Computed values

transition-state theory on optB88-vdW//r2SCAN+rVV10 gives the reaction [C5H14NSi]* + CoCp(CO)2 → C5H5* + [C5H14NSi]Co(CO)2* (CoCp(CO)2 = dicarbonyl(cyclopentadienyl)cobalt) at a full inhibitor layer of (dimethylamino)trimethylsilane (bound by SiMe3(NMe2) → SiC5H14N* + ½ H2; 1.9 per nm²) on bare Ru(0001) slab (1.57 nm² surface unit cell, gas-phase pressure of 10 Pa) (remark: not checked against measurements; from a constrained structure, not a true saddle; with estimated vibrations) a log10 of the net rate per site in s⁻¹, ignoring competing reactions (150 °C) of -23.8, a log10 of the net rate per site in s⁻¹, ignoring competing reactions (250 °C) of -19.7 and a log10 of the net rate per site in s⁻¹, ignoring competing reactions (350 °C) of -18.3.
transition-state theory on HSE06-D3(BJ)//r2SCAN+rVV10 gives the reaction O-H* + Hf(MeCp)2Me(OMe) → O-Hf(MeCp)2Me* + MeOH (Hf(MeCp)2Me(OMe) = methoxo(methyl)bis(methylcyclopentadienyl)hafnium) at a full inhibitor layer of butylphosphonic acid (bound by BuPO3H2 + OH* → PC4H10O3* + H2O; 3.4 per nm²), less one molecule per cell, on amorphous SiO$_2$ surface bearing 4.1 OH groups per nm² (1.45 nm² surface unit cell, gas-phase pressure of 10 Pa) (remark: not checked against measurements; a spectator ligand has slipped on or left its metal; from a constrained structure, not a true saddle; one patch of a glass that a learned potential made; the separated products may be too high; the slab has a lower form; with estimated vibrations) a log10 of the net rate per site in s⁻¹, ignoring competing reactions (150 °C) of -12.5, a log10 of the net rate per site in s⁻¹, ignoring competing reactions (250 °C) of -11.0 and a log10 of the net rate per site in s⁻¹, ignoring competing reactions (350 °C) of -10.0.
transition-state theory on r2SCAN+rVV10 gives the reaction [CH2O]* + Mo(NtBu)2(NMe2)2 → NMe2* + [CH2O]Mo(NtBu)2(NMe2)* (Mo(NtBu)2(NMe2)2 = bis(tert-butylimido)bis(dimethylamido)molybdenum) at a full inhibitor layer of trimethoxy(propyl)silane (bound by Si(nPr)(OMe)3 → SiC5H13O2* + CH2O* + ½ H2; 2.0 per nm²), less one molecule per cell, on bare Mo(110) slab (1.54 nm² surface unit cell, gas-phase pressure of 10 Pa) (remark: not checked against measurements; the product can fall back, so it assumes a further step that takes 1 s; with estimated vibrations) a log10 of the net rate per site in s⁻¹, ignoring competing reactions (150 °C) of -4.1, a log10 of the net rate per site in s⁻¹, ignoring competing reactions (250 °C) of -7.1 and a log10 of the net rate per site in s⁻¹, ignoring competing reactions (350 °C) of -9.0.
transition-state theory on HSE06-D3(BJ)//r2SCAN+rVV10 gives the reaction O-H* + HfCl4 → O-HfCl3* + HCl at a full inhibitor layer of bis(dimethylamino)dimethylsilane (bound by SiMe2(NMe2)2 + H* → SiC4H12N* + C2H7N; 2.0 per nm²), less one molecule per cell, on amorphous TiO$_2$ surface bearing 4.1 OH groups per nm² (1.46 nm² surface unit cell, gas-phase pressure of 10 Pa) (remark: not checked against measurements; from a constrained structure, not a true saddle; one patch of a glass that a learned potential made; with estimated vibrations) a log10 of the net rate per site in s⁻¹, ignoring competing reactions (150 °C) of 4.1, a log10 of the net rate per site in s⁻¹, ignoring competing reactions (250 °C) of 4.1 and a log10 of the net rate per site in s⁻¹, ignoring competing reactions (350 °C) of 4.1.
transition-state theory on rev-vdW-DF2//r2SCAN+rVV10 gives the reaction O-H* + HfCl4 → O-HfCl3* + HCl at a full inhibitor layer of butanethiol (bound by BuSH + OH* → C4H9S* + H2O; 3.0 per nm²) on hydroxylated m-ZrO$_2$($\bar{1}$11), bridging OH coverage 4.5 nm⁻² (1.33 nm² surface unit cell, gas-phase pressure of 10 Pa) (remark: not checked against measurements; from a constrained structure, not a true saddle; the products lie above the transition state; with estimated vibrations) a log10 of the net rate per site in s⁻¹, ignoring competing reactions (150 °C) of -0.1, a log10 of the net rate per site in s⁻¹, ignoring competing reactions (250 °C) of 2.4 and a log10 of the net rate per site in s⁻¹, ignoring competing reactions (350 °C) of 3.8.
transition-state theory on rev-vdW-DF2//r2SCAN+rVV10 predicts that the reaction O-[C4H12NSi]* + Hf(NMe2)4 → O-Hf(NMe2)3* + [C4H12NSi]NMe2 (Hf(NMe2)4 = tetrakis(dimethylamido)hafnium) at a full inhibitor layer of bis(dimethylamino)dimethylsilane (bound by SiMe2(NMe2)2 + H* → SiC4H12N* + C2H7N; 1.4 per nm²) on Cu$_2$O(100) model of the Cu native oxide, with 5.6 bridging OH sites per nm² (1.43 nm² surface unit cell, gas-phase pressure of 10 Pa) (remark: not checked against measurements; a higher saddle may lie on the way; an unconfirmed saddle; other bonds change too; with estimated vibrations) has a log10 of the net rate per site in s⁻¹, ignoring competing reactions (150 °C) of -18.6, a log10 of the net rate per site in s⁻¹, ignoring competing reactions (250 °C) of -16.1 and a log10 of the net rate per site in s⁻¹, ignoring competing reactions (350 °C) of -14.4.
transition-state theory on optB88-vdW//r2SCAN+rVV10 predicts that the reaction HfCp(NMe2)3 → C11H22HfN3* + H* (by C-H scission; HfCp(NMe2)3 = (cyclopentadienyl)tris(dimethylamido)hafnium) on bare Cu(111) slab (0.88 nm² surface unit cell, gas-phase pressure of 10 Pa) (remark: r2SCAN+rVV10 missed its lab check on sticking probabilities; assumes that the H is carried off; crowded by its periodic images) has a log10 of the net rate per site in s⁻¹, ignoring competing reactions (150 °C) of 4.0, a log10 of the net rate per site in s⁻¹, ignoring competing reactions (250 °C) of 3.3, a log10 of the net rate per site in s⁻¹, ignoring competing reactions (350 °C) of 2.5 and a log10 of the net rate per site in s⁻¹, ignoring competing reactions (450 °C) of 1.8.
transition-state theory on rev-vdW-DF2//r2SCAN+rVV10 predicts that the reaction SiMe3(OMe) → SiMe3* + OMe* (SiMe3(OMe) = methoxytrimethylsilane) on amorphous Al$_2$O$_3$ surface bearing 7.2 OH groups per nm² (1.11 nm² surface unit cell, gas-phase pressure of 10 Pa) (remark: this method missed its lab check on sticking probabilities; one patch of a glass that a learned potential made; the product can fall back, so it assumes a further step that takes 1 s; the product is barely a minimum; the slab has a lower form; with estimated vibrations) has a log10 of the net rate per site in s⁻¹, ignoring competing reactions (150 °C) of -16.4, a log10 of the net rate per site in s⁻¹, ignoring competing reactions (250 °C) of -16.2, a log10 of the net rate per site in s⁻¹, ignoring competing reactions (350 °C) of -16.1 and a log10 of the net rate per site in s⁻¹, ignoring competing reactions (450 °C) of -15.9.
transition-state theory on r2SCAN+rVV10 predicts that the reaction Hf(MeCp)2Me(OMe) → C14H19HfO* + H* (by C-H scission; Hf(MeCp)2Me(OMe) = methoxo(methyl)bis(methylcyclopentadienyl)hafnium) at a full inhibitor layer of (dimethylamino)trimethylsilane (bound by SiMe3(NMe2) → SiC5H14N* + ½ H2; 2.0 per nm²) on bare W(110) slab (1.48 nm² surface unit cell, gas-phase pressure of 10 Pa) (remark: not checked against measurements; assumes that the H is carried off; from a constrained structure, not a true saddle; the inhibitors move aside, over an unknown barrier; the top may be a constrained point on the way into the layer; with estimated vibrations) has a log10 of the net rate per site in s⁻¹, ignoring competing reactions (150 °C) of -6.1, a log10 of the net rate per site in s⁻¹, ignoring competing reactions (250 °C) of -5.9 and a log10 of the net rate per site in s⁻¹, ignoring competing reactions (350 °C) of -5.7.
transition-state theory on r2SCAN+rVV10 gives the reaction O-H* + Hf(NMe2)4 → O-Hf(NMe2)3* + HNMe2 (Hf(NMe2)4 = tetrakis(dimethylamido)hafnium) at a full inhibitor layer of acetylacetone (enol) (bound by Hacac + OH* → C5H7O2* + H2O; 3.1 per nm²), less one molecule per cell, on amorphous Ta$_2$O$_5$ surface bearing 4.7 OH groups per nm² (1.27 nm² surface unit cell, gas-phase pressure of 10 Pa) (remark: not checked against measurements; one patch of a glass that a learned potential made; other bonds change too; the slab has a lower form; with estimated vibrations) a log10 of the net rate per site in s⁻¹, ignoring competing reactions (150 °C) of 4.1, a log10 of the net rate per site in s⁻¹, ignoring competing reactions (250 °C) of 4.1 and a log10 of the net rate per site in s⁻¹, ignoring competing reactions (350 °C) of 4.0.
transition-state theory on ωB97M-V//r2SCAN+rVV10 gives the reaction C3H9OSi* + H2O → C3H10OSi + OH* at a full inhibitor layer of (dimethylamino)trimethylsilane (bound by SiMe3(NMe2) + H* → SiC3H9* + C2H7N; 2.5 per nm²) on amorphous HfO$_2$ surface bearing 6.7 OH groups per nm² (1.19 nm² surface unit cell, gas-phase pressure of 10 Pa) (remark: r2SCAN+rVV10 missed its lab check on layers' densities and losses; one patch of a glass that a learned potential made) a log10 of the net rate per site in s⁻¹, ignoring competing reactions (150 °C) of -1.1, a log10 of the net rate per site in s⁻¹, ignoring competing reactions (250 °C) of -0.7, a log10 of the net rate per site in s⁻¹, ignoring competing reactions (350 °C) of -0.5 and a log10 of the net rate per site in s⁻¹, ignoring competing reactions (450 °C) of -0.4.
transition-state theory on rev-vdW-DF2//r2SCAN+rVV10 gives the reaction N-[C4H8O]* + Mo(NtBu)2(NMe2)2 → N-Mo(NtBu)2(NMe2)* + [C4H8O]NMe2* (Mo(NtBu)2(NMe2)2 = bis(tert-butylimido)bis(dimethylamido)molybdenum) at a full inhibitor layer of butanal (bound by butanal → C4H8O*; 0.9 per nm²) on a-Si$_3$N$_4$ surface bearing 4.3 NH$_2$ groups and 4.3 NH groups per nm² (1.16 nm² surface unit cell, gas-phase pressure of 10 Pa) (remark: not checked against measurements; crowded by its periodic images; from a constrained structure, not a true saddle; its edge-sharing tetrahedra may be unusually reactive; one patch of a glass that a learned potential made; the final products' energy is unknown; the slab has a lower form; with estimated vibrations) a log10 of the net rate per site in s⁻¹, ignoring competing reactions (150 °C) of -54.2, a log10 of the net rate per site in s⁻¹, ignoring competing reactions (250 °C) of -44.7 and a log10 of the net rate per site in s⁻¹, ignoring competing reactions (350 °C) of -38.2.
transition-state theory on rev-vdW-DF2//r2SCAN+rVV10 predicts that the reaction Ru(tmm)(CO)3 → Ru(tmm)(CO)2* + CO (Ru(tmm)(CO)3 = tricarbonyl(trimethylenemethane)ruthenium) at a full inhibitor layer of (dimethylamino)trimethylsilane (bound by SiMe3(NMe2) + H* → SiC3H9* + C2H7N; 2.7 per nm²) on amorphous MoO3 with 4.1 OH per nm² (a model of molybdenum's native oxide) (1.46 nm² cell, gas at 10 Pa) (remark: not checked against measurements; one patch of a glass that a learned potential made; with estimated vibrations) has a log10 of the net rate per site in s⁻¹, ignoring competing reactions (150 °C) of -20.3, a log10 of the net rate per site in s⁻¹, ignoring competing reactions (250 °C) of -16.5 and a log10 of the net rate per site in s⁻¹, ignoring competing reactions (350 °C) of -13.9.
transition-state theory on HSE06-D3(BJ)//r2SCAN+rVV10 predicts that the reaction SiH3Me → SiH2Me* + H* (opening one of the surface's Si-Si bonds; SiH3Me = methylsilane) on Si(110):H with one Si–H bond per top-layer atom (1.25 nm² surface unit cell, gas-phase pressure of 10 Pa) (remark: r2SCAN+rVV10 missed its lab check on sticking probabilities; the product can fall back, so it assumes a further step that takes 1 s; with estimated vibrations) has a log10 of the net rate per site in s⁻¹, ignoring competing reactions (150 °C) of -26.1, a log10 of the net rate per site in s⁻¹, ignoring competing reactions (250 °C) of -20.9, a log10 of the net rate per site in s⁻¹, ignoring competing reactions (350 °C) of -17.8 and a log10 of the net rate per site in s⁻¹, ignoring competing reactions (450 °C) of -16.9.
transition-state theory on optB88-vdW//r2SCAN+rVV10 predicts that the reaction [C5H7O2]* + Mo(PhEt)2 → [C5H7O2]Mo(PhEt)* + PhEt (Mo(PhEt)2 = bis(ethylbenzene)molybdenum) at a full inhibitor layer of acetylacetone (enol) (bound by Hacac → C5H7O2* + ½ H2; 3.4 per nm²), less one molecule per cell, on TiN (100), bare (1.78 nm² surface unit cell, gas-phase pressure of 10 Pa) (remark: not checked against measurements; from a constrained structure, not a true saddle; its electronic state is in doubt; with estimated vibrations) has a log10 of the net rate per site in s⁻¹, ignoring competing reactions (150 °C) of -26.0, a log10 of the net rate per site in s⁻¹, ignoring competing reactions (250 °C) of -21.4 and a log10 of the net rate per site in s⁻¹, ignoring competing reactions (350 °C) of -18.2.